DFT results

Zn4Sb3Te [I-42m, No. 121] / r²SCAN+rVV10 / bulk elastic modulus: 51 GPa
silver aluminium diselenide [P212121, No. 19] / r²SCAN+rVV10 / bulk elastic modulus: 53 GPa
Ca2Li3N2 [R-3m, No. 166] / DFT-r2SCAN / bulk elastic modulus: 40 GPa
SnBeN2 [Pna21, No. 33] / DFT-r2SCAN / bulk elastic modulus: 169 GPa
Ta2NbN3 [P-62m] / DFT-r2SCAN / bulk elastic modulus: 323 GPa
TaTiB2 [Amm2, No. 38] / DFT-r2SCAN / bulk elastic modulus: 259 GPa
Al6NdLa5O18 [P321, No. 150] / DFT-r2SCAN / bulk elastic modulus: 202 GPa
Al2C [R-3m, No. 166] / DFT-r2SCAN / bulk elastic modulus: 130 GPa
VRe4N3 [P-6m2] / DFT-r2SCAN / bulk elastic modulus: 406 GPa
Ni4Nb2O9 [P3c1] / r²SCAN+U / bulk elastic modulus: 189 GPa
AlCdMgBiTe2 [P3m1, No. 156] / r²SCAN+rVV10 / bulk elastic modulus: 42 GPa
InAsS4 [I-4, No. 82] / r²SCAN+rVV10 / bulk elastic modulus: 23 GPa
perovskite YGaO3 [Pnma] / DFT-r2SCAN / bulk elastic modulus: 201 GPa
AlCu2O3 [Pmmn, No. 59] / r²SCAN+U+rVV10 / bulk elastic modulus: 122 GPa
SbTeSe [C2/m, No. 12] / r²SCAN+rVV10 / bulk elastic modulus: 26 GPa
thallium indium selenide [R-3m, No. 166] / DFT-r2SCAN / bulk elastic modulus: 46 GPa
Ti7ScO12 [Pca21, No. 29] / DFT-r2SCAN / bulk elastic modulus: 183 GPa
KGeSb [R-3m, No. 166] / r²SCAN+rVV10 / bulk elastic modulus: 31 GPa
ZnSiO3 [Pbca] / DFT-r2SCAN / bulk elastic modulus: 65 GPa [experiment: ZnSiO3 (ilmenite): bulk modulus 216 GPa (K' assumed 4, static compression XRD)]
CsAlTe2 [C2/c] / DFT-r2SCAN / bulk elastic modulus: 19 GPa
Zr6AlN4 [Cmcm, No. 63] / DFT-r2SCAN / bulk elastic modulus: 189 GPa
Ta2ScS6 [C2/m, No. 12] / r²SCAN+rVV10 / bulk elastic modulus: 41 GPa
Cr3SiB4 [Pmmm, No. 47] / DFT-r2SCAN / bulk elastic modulus: 273 GPa
Sn3AlSr2 [R3m, No. 160] / DFT-r2SCAN / bulk elastic modulus: 40 GPa
PtSiS [Pbca, No. 61] / r²SCAN+rVV10 / bulk elastic modulus: 152 GPa
In3Hg2 [R-3m, No. 166] / DFT-r2SCAN / bulk elastic modulus: 37 GPa
SnAl2MgS5 [P-3m1, No. 164] / r²SCAN+rVV10 / bulk elastic modulus: 37 GPa
RhSiSe [P21/c, No. 14] / r²SCAN+rVV10 / bulk elastic modulus: 144 GPa
Cu8La3Ca5O16 [P4/mmm, No. 123] / r²SCAN+U / bulk elastic modulus: 137 GPa
TaW5 [Cmmm] / DFT-r2SCAN / bulk elastic modulus: 300 GPa
cotunnite-type zirconium(IV) oxide [Pnma, No. 62] / DFT-r2SCAN / bulk elastic modulus: 240 GPa [experiment: bulk modulus 316 GPa (OII)]
YLaSb2Se6 [P21/c, No. 14] / DFT-r2SCAN / bulk elastic modulus: 29 GPa